HSE06 ΔSCF on HSE06+D3(BJ) geometries predicts that an O atom (bonded to 1 O at 1.46 Å and 2 Hf at 2.25 to 2.26 Å; 0.0 Å from the defect's centre; 1.5 Å into the amorphous HfO2 from the interface) at an O dangling bond (backed by three Hf) (charge +1; 1.5 Å into the amorphous HfO2 from the interface) in a stack of a-HfO2/1L-MoS2 heterostructure (remark: atoms' shifts narrowly missed their lab check; one small model of the interface; the defect has rebonded away from its first site) has a core-level O 1s binding-energy shift (relative to the mean line inside the amorphous HfO2 without the defect) of 2.81 eV.
LAK ΔSCF on r2SCAN geometries predicts that an O atom (neighbours Zn at 1.99 Å (which has 4 O), Zn at 2.00 Å (4 O), In at 2.09 Å (4 O), In at 2.23 Å (5 O); 2.73 Å from the defect) at interstitial H (charge -1; as H on metal; nearest metals In at 1.8 Å, Zn at 2.7 Å, In at 2.8 Å, Zn at 2.9 Å and Zn at 2.9 Å) in amorphous oxide of In and Zn in the atomic ratio 1:5 (remark: not checked against measurements; a learned potential made the glass; usually not the lowest form at this charge; includes a lasting rearrangement of the glass; without the cell's charged background, about 0.2 eV higher per unit of positive charge) has a core-level O 1s binding-energy shift (relative to its element's mean in the defect-free film) of 0.39 eV.
r2SCAN ΔSCF predicts that an O atom (of a hydroxyl; neighbours In at 2.16 Å (which has 6 O), In at 2.30 Å (5 O), In at 2.37 Å (6 O); H at 0.979 Å; 0.98 Å from the defect) at interstitial H (charge +1; as a hydroxyl; nearest metals In at 2.5 Å, In at 2.5 Å, In at 2.6 Å, In at 3.1 Å and Ga at 3.3 Å) in amorphous oxide with a metal composition of In:Ga:Zn = 3:2:1 (remark: a learned potential made the glass; without the cell's charged background, about 0.2 eV higher per unit of positive charge) has a core-level O 1s binding-energy shift (relative to its element's mean in the defect-free film) of 1.41 eV.
r2SCAN ΔSCF predicts that an O atom (neighbours Ga at 1.82 Å (which has 4 O), Ga at 1.87 Å (4 O), In at 2.27 Å (6 O); 2.66 Å from the defect) at an O vacancy (charge +2; the missing O was bonded to 2 Ga and 1 Zn; nearest metals Ga at 2.5 Å, Zn at 2.7 Å, Ga at 2.7 Å, Ga at 2.9 Å and Ga at 3.1 Å) in amorphous oxide with a metal composition of In:Ga:Zn = 1:2:1 (remark: not checked against measurements; a learned potential made the glass; without the cell's charged background, about 0.2 eV higher per unit of positive charge) has a core-level O 1s binding-energy shift (relative to its element's mean in the defect-free film) of 0.53 eV.
CCSD(T) with a fixed core hole on r2SCAN+rVV10 geometries predicts that an O atom (bonded to C) of gaseous carbonyl sulfide (COS) (molecule in vacuo) has a core-level O 1s binding-energy shift (relative to O bonded to 2 H in gaseous H2O) of 0.47 eV.
LAK ΔSCF on r2SCAN geometries gives an O atom (neighbours Ga at 1.81 Å (which has 4 O), Zn at 1.89 Å (4 O), Ga at 1.90 Å (3 O); 2.96 Å from the defect) at an O vacancy (charge 0; the missing O was bonded to 1 Ga and 2 Zn; nearest metals Ga at 1.5 Å, Zn at 1.8 Å, Zn at 2.1 Å, Ga at 2.8 Å and Ga at 3.3 Å) in amorphous oxide of Ga and Zn in the atomic ratio 1:1 (remark: not checked against measurements; a learned potential made the glass) a core-level O 1s binding-energy shift (relative to its element's mean in the defect-free film) of -0.04 eV.
HSE06 ΔSCF gives an O atom (bonded to 3 Al at 1.85 to 1.89 Å; 2.8 Å from the defect's centre; 3.5 Å into the amorphous Al2O3 from the interface at the N face (000-1) of GaN) at interstitial H (charge +1; 5.3 Å into the amorphous Al2O3 from the interface at the N face (000-1) of GaN) in a stack of Al2O3 layer on the (0001) surface of GaN (remark: atoms' shifts narrowly missed their lab check; one small model of the interface; the glass has partly ordered; includes a wider rearrangement of the stack) a core-level O 1s binding-energy shift (relative to the mean line inside the amorphous Al2O3 without the defect) of 0.70 eV.
r2SCAN ΔSCF predicts that an O atom (bonded to 3 Hf at 2.07 to 2.13 Å; 2.3 Å from the defect's centre; 3.7 Å into the monoclinic HfO2(010) from the electrode's outer plane) at an O vacancy (1.7 Å into the monoclinic HfO2(010) from the electrode's outer plane) in a stack of Mo(110)/monoclinic HfO2(010)/Mo(110) with an excess of 5.6 O atoms nm⁻² (remark: atoms' shifts narrowly missed their lab check; one small model of the interface) has a core-level O 1s binding-energy shift (relative to the same atom without the defect) of 0.16 eV.